First-principles data

When an isolated neutral Ti–Ir atom pair (screened-to-unscreened ratio of the internuclear potential, for the lowest state found) is calculated with scalar-relativistic r2SCAN (remark: not checked against measurements), the screening function at an interatomic distance of 0.3 Å is 0.117, the screening function at an interatomic distance of 0.35 Å is 0.0911, the screening function at an interatomic distance of 0.4 Å is 0.0712, the screening function at an interatomic distance of 0.45 Å is 0.0561, the screening function at an interatomic distance of 0.5 Å is 0.0449 and the screening function at an interatomic distance of 0.6 Å is 0.0296.

When an In atom (bonded to 5 O; 2.66 Å from the defect) at interstitial H (charge +1; as a hydroxyl; nearest metals In at 2.5 Å, In at 2.5 Å, Zn at 2.6 Å, In at 2.7 Å and In at 2.7 Å) in amorphous InGaZnO4 of low density (4.75 g/cm³) is calculated with r²SCAN (remark: not checked against measurements; a learned potential made the glass; without the cell's charged background, about 0.2 eV higher per unit of positive charge; with the core hole its sign may differ), the In 1s binding energy shift without final-state effects, relative to the In average in the defect-free film is 0.41 eV and the In 1s BE shift (initial state only, same atom, defective minus pristine) is 0.55 eV.

We ran GGA-PBEsol on the jump of one solute Cr atom into a neighboring Ta vacancy in Ta (Im-3m) (2.86 Å jump with fractional vector 0.5, 0.5, 0.5) (remark: not checked against measurements) and found that its energy barrier E_b is 0.82 eV.

We ran r2SCAN+rVV10 on a free-standing (100) film of 6 cation layers cut from β (C2/m) Ga2O3 (indexed on a 12.2 × 3.0 × 5.8 Å cell, 2×1 cell, with 2 HCl taken up on each face per 35 Å² cell) (remark: not checked against measurements) and found that its cation Bader charge averaged over cation layer 1 on both sides (layer 1 = outermost) is 1.92 e, its cation Bader charge averaged over cation layer 2 on both sides (layer 1 = outermost) is 1.95 e and its cation Bader charge averaged over cation layer 3 on both sides (layer 1 = outermost) is 1.96 e.

We ran PBE0-D3(BJ)//ωB97X-D3(BJ) on gaseous MoEt⁻ (quintet, anion of: ethylmolybdenum) (remark: the singlet is spin-contaminated, so the true gap may differ much) and found that its relative electronic energy of the singlet (quintet = 0) is 0.80 eV.

We ran DFT-LDA on P42/nmc-phase ZrO2 with 12.5% Ge on the cation sublattice, dopants filling neighbouring cation planes one by one, the planes normal to the b axis of the polar phase (Zr28Ge4O64 supercell, cell shape and volume relaxed to zero stress) (remark: not checked against measurements) and found that its mean electronic dielectric constant is 5.46.

When the reaction Si-H* + HfCl4 → Si-Cl* + HfHCl3 on hydrogen-terminated 4H-SiC(0001) surface with one H bonded to each topmost Si (in-plane cell area 0.98 nm², pressure of the gas 10 Pa) is calculated with transition-state theory on HSE06-D3(BJ)//r2SCAN+rVV10 (remark: r2SCAN+rVV10 missed its lab check on sticking probabilities; on the hexagonally stacked one of this polytype's two terraces; other bonds change too), the log10 of the net rate per site in s⁻¹ at 150 °C, ignoring competing reactions is -12.2, the log10 of the net rate per site in s⁻¹ at 250 °C, ignoring competing reactions is -10.0, the log10 of the net rate per site in s⁻¹ at 350 °C, ignoring competing reactions is -8.4 and the log10 of the net rate per site in s⁻¹ at 450 °C, ignoring competing reactions is -7.3.

When a Cu_In center in w-indium mononitride is calculated with r²SCAN, the shortest Cu–N bond length, q = +2 is 1.80 angstrom, the displacement of Cu from the lattice site in charge state +2 is 0.75 angstrom, the shortest Cu–N bond length, q = +1 is 1.97 angstrom, the displacement of Cu from the lattice site in charge state +1 is 0.01 angstrom, the shortest Cu–N bond length, q = 0 is 2.00 angstrom and the displacement of Cu from the lattice site in charge state 0 is 0.03 angstrom.

We ran ωB97M-V//PBE0-D3(BJ) on the gas-phase reaction Pd(dmap)2 + H2O → Pd(OH)(dmap) + Hdmap (dmap: 1-dimethylamino-2-propoxo) (remark: not checked against measurements) and found that its ΔH(298 K) of reaction is 169.9 kJ mol⁻¹, its reaction Gibbs energy, Δ_rG, at T = 298 K and p = 1 bar is 148 kJ mol⁻¹, its reaction Gibbs energy, Δ_rG, at T = 500 K and p = 1 bar is 133 kJ mol⁻¹ and its reaction Gibbs energy, Δ_rG, at T = 700 K and p = 1 bar is 117 kJ mol⁻¹.

We ran transition-state theory with Eckart tunneling on ωB97M-V//ωB97X-D3(BJ) on the homogeneous gas reaction SnCl4 + CH3 → SnCl3 + CH3Cl (abstraction route) and found that its high-pressure-limit log₁₀(reaction efficiency per collision) at 100 °C is -10.3, its high-pressure-limit log₁₀(reaction efficiency per collision) at 200 °C is -8.9, its high-pressure-limit log₁₀(reaction efficiency per collision) at 300 °C is -7.9 and its high-pressure-limit log₁₀(reaction efficiency per collision) at 400 °C is -7.2.

When the gas-phase reaction CH3CH(CH3)NCCHNC(CH3)CH3 → CH3C(CH3)NCH + CH3CH(CH3)NC is calculated with ωB97M-V//PBE0-D3(BJ) (remark: not checked against measurements), the enthalpy change for the reaction at 298 K is 177.9 kJ mol⁻¹.

We ran RPBE on the Mo_6 cluster on the bare CoSi2(111) surface, Si-Co-Si trilayer termination (prior to any reaction with the substrate) (remark: the same calculation in r2SCAN+rVV10 missed its lab check; a larger cell may hold a lower, longer shape; the flat form isn't level) and found that its energy of the heaped or upright form less the flat-lying form is -0.21 eV.

When the reaction [Mg(H2O)6]²⁺ + NH2OH ⇌ [Mg(NH2OH)(H2O)5]²⁺ + H2O in aqueous solution (ligand, in any protonation state: hydroxylamine) is calculated with ωB97M-V/SMD//B3LYP-D4 with 12 explicit outer waters (remark: this method missed its lab check; the method's mean absolute error on like measurements is 1.8 log units), the binding constant expressed as log10 K at 25 °C is 0.1 and the standard Gibbs free energy change for the reaction at 25 °C is -0.4 kJ mol⁻¹.

We ran r2SCAN + Landauer transport on the (210) twin grain boundary in MnP-structured NiSi (remark: this method missed its lab check on pure metals' clean boundaries) and found that its areal resistance is 1.25 fΩ m², its R̄ is 43.4 % and its specific Landauer conductance (per unit area) is 0.3477 ×10¹⁵ S/m².

We ran RPBE//rev-vdW-DF2 on CH2CHN(CH2)CH2 adsorbed on Si-terminated NiSi2(111) (remark: the same calculation in rev-vdW-DF2 missed its lab check) and found that its formation energy E_f with respect to gaseous CH4, NH3 and H2 is 5.25 eV.

When Nd-doped monoclinic ZrO2 (P21/c) with Nd on 12.5% of cation sites and charge-compensating vacancies on 3.12% of O sites (stress-free, Zr28Nd4O62 SQS supercell, one configuration) is calculated with GGA-PBEsol, the mean strain-clamped static permittivity, electronic plus ionic is 21.0, the lowest principal static dielectric constant at constant strain is 17.9, the intermediate principal clamped static permittivity ε^S is 21.6 and the largest principal static dielectric constant at fixed strain is 23.4.

When an O atom (bonded to 2 In and 2 Ga; 3.39 Å from the defect) at an O vacancy holding one H (charge -1; as H on metal; the missing O was bonded to 1 In and 2 Ga; nearest metals In at 1.5 Å, Ga at 1.7 Å, Ga at 2.7 Å, Ga at 3.5 Å and In at 3.7 Å) in amorphous indium gallium oxide with an atomic In:Ga ratio of 1:1 is calculated with r²SCAN (remark: not checked against measurements; a learned potential made the glass; metals trap two of the electrons, and in HSE06 such forms are almost never as stable as charge +1; without the cell's charged background, about 0.2 eV higher per unit of positive charge; with the core hole its sign may differ), the O 1s binding energy shift without final-state effects, relative to the O average in the defect-free film is 1.14 eV and the O 1s BE shift (initial state only, same atom, defective minus pristine) is 0.17 eV.

When the reaction 2 N(surface) + 3 H2O(g) → 3 O(surface) + 2 NH3(g) on β-Si3N4 (10-10) facet modified from the bare state by swapping out 2 N for 3 O at a coverage of 6.0 swaps per nm² (surface unit cell of 1.32 nm²) is calculated with r2SCAN+rVV10 (remark: not checked against measurements; the slab may be too thin), the ΔE_r averaged over coverage from 0 to this value is -5.52 eV and the average ΔE of reaction over the coverage range from 4.5 per nm² to the present coverage is -2.15 eV.

We ran r2SCAN-D4//ωB97X-D3(BJ) on the gas-phase DI channel e⁻ + InHI → 2e⁻ + InI⁺ + H (remark: not checked against measurements) and found that its thermochemical threshold at 0 K is 9.72 eV.

When ligand exchange between [SiO(OH)3]⁻ and C2H2O4 yielding [Si(C2O4)(OH)3]⁻ and H2O in aqueous solution (ligand, in any protonation state: oxalate) is calculated with PBE0-D3(BJ)/SMD//B3LYP-D4 with no outer waters (remark: not checked against measurements, and ωB97M-V/SMD's mean absolute error on binding constants is 8.1 log units), the log_10 K (25 °C) is 12.4.

When a surface O atom (bonded to 3 Hf, and to O of the adsorbate; 1.3 Å below the adsorbate-free surface's top heavy atom) beside adsorbed atomic O on hydroxylated monoclinic HfO2(-111), with 2.3 terminal OH and 2.3 bridging OH per nm² (coverage 0.76 per nm²) is calculated with r2SCAN on r2SCAN+rVV10 geometries, the ground-state Bader charge of O is -0.79 e.

We ran r2SCAN+rVV10//rev-vdW-DF2 on AlClI2 on the Al/Sc-terminated (111) surface of Al3Sc (remark: the same calculation in rev-vdW-DF2 missed its lab check on binding energies) and found that its harmonic Gibbs free energy of adsorption at 10 Pa and 200 °C is -1.01 eV, its harmonic Gibbs free energy of adsorption at 10 Pa and 300 °C is -0.75 eV and its harmonic Gibbs free energy of adsorption at 10 Pa and 400 °C is -0.49 eV.

When the (110) surface of V is calculated with r2SCAN+rVV10 (remark: the slab's magnetism may be an artefact), the work function φ is 4.9 eV.

We ran optB88-vdW//r2SCAN+rVV10 on the reaction Ru(EtCp)(NC4H4) → C11H12NRu* + H* (by C-H scission; Ru(EtCp)(NC4H4) = (ethylcyclopentadienyl)(pyrrolyl)ruthenium) at a full inhibitor layer of butanethiol (bound by BuSH → C4H9S* + ½ H2; 5.7 per nm²) on Ru(0001) (clean surface) (1.57 nm² surface unit cell) (remark: not checked against measurements; from a constrained structure, not a true saddle; the inhibitors move aside, over an unknown barrier) and found that its TS energy relative to separated reactants is 5.17 eV, its activation energy from the adsorbed state is 5.86 eV and its E_TS(inhibited) − E_TS(uninhibited), each at its best site is 8.10 eV.